DFT results

Within r²SCAN on r²SCAN+rVV10 geometries, an unsupported (111) nanosheet comprising 5 cationic layers of orthorhombic Pca21-Hf0.5Zr0.5O2 (peroxo species formed by adding 1 O to each surface of a 45 Å² cell, c-axis polarization, Hf and Zr occupying alternate cation planes) (remark: not checked against measurements) is found to have an energy of the parent bulk crystal relative to the bulk monoclinic (P21/c) phase of 54.6 meV per cation and a vacuum level step across the film (positive-polarization side minus negative-polarization side) of -1.89 eV.